DFT results

crystal, space group, system, theory, surface energy per unit area [J m-2]
zinc-blende AlP, F-43m, "(110) surface, 9.7 Å film", PET-OMAD-S (machine-learned potential), 1.02
(100) TiNiSi2 surface, "Pmn2_1, #31", film 5.7 angstroms in thickness, PET-MAD-S 1.6 (machine-learned potential), 1.61